unpassivated Ge(100) p(2×2) surface with buckled dimers, reaction NH3 → NH2* + H* (dissociative adsorption), A = 1.28 nm² per surface cell by r²SCAN+rVV10 (remark: this method missed its lab check on barriers) => activation energy with respect to the adsorbed reactant 1.26 eV, transition-state energy relative to the separated reactants 0.04 eV, reverse activation barrier Ea(rev) 0.87 eV
bare (110) face of In₀.₅Ga₀.₅As, Cl atom (bonded to Hf; one of 2 alike) of intact adsorbed HfCl4, areal coverage of 0.69 per square nanometer by r²SCAN ΔSCF on r²SCAN+rVV10 geometries (remark: its lab check passed, but had no case like this; the alloy is an ordered stand-in) => Cl 2p3/2 core ionization energy (relative to the vacuum level of the surface with no adsorbate, calibrated using one experimental peak) 203.60 eV
Ge-O bond breaking by F⁻(aq) in GeO₂ modeled as a Ge(OH)₃-OGe(OH)₃ cluster, no additional explicit H2O molecules, 1 mol/L etchant, associative route by LC-ωPBE-D3(BJ)/SMD//B3LYP-D4 (remark: this method missed its lab check; the change with temperature is unreliable; the vibrations don't confirm a saddle; with so few waters the barrier may be far off) => log10 of the reaction rate per bond in 1/s from the Eyring equation at 80 °C with 1 M etchant 3.6
amorphous In-Zn mixed oxide with a molar In-to-Zn ratio of 1:5, metal with a share of the trapped electrons at interstitial H (charge -1; with two electrons trapped on metals) by r2SCAN (remark: such values missed their lab check, which had only other elements; a learned potential made the glass; most sites may ionize in a larger cell; most sites include a lasting rearrangement of the glass; most sites are probably less stable than at charge +1) => average absolute ¹¹⁵In quadrupole coupling constant C_Q over 14 sites occupied by In 262 MHz, ¹¹⁵In C_Q magnitude (min. of 14 In sites) 115 MHz, maximum magnitude of the ¹¹⁵In quadrupolar coupling constant C_Q over 14 In sites 408 MHz, site-to-site variation in the absolute ¹¹⁵In quadrupole coupling constant C_Q (1σ, 14 indium sites) 98 MHz, mean magnitude of the ¹¹⁵In quadrupolar coupling constant C_Q over the 7 sites coordinated by 3 O 322 MHz, mean magnitude of the ¹¹⁵In quadrupolar coupling constant C_Q over the 6 sites coordinated by 4 O 198 MHz